DFT results

AgAlSiTeSe3 (space group P1); DFT-LDA (remark: doubtful); hole conductivity effective mass (directional harmonic mean) 1.349 mₑ